Simulation summary

CaMg2VO4 (space group Cmmm) by MS2 (remark: not the ground state; doubtful: it includes the strain energy of another functional's geometry) => mixing enthalpy with respect to Cmmm Mg$_{3}$VO$_{4}$ and Cmmm Ca$_{3}$VO$_{4}$ 66.59 meV/atom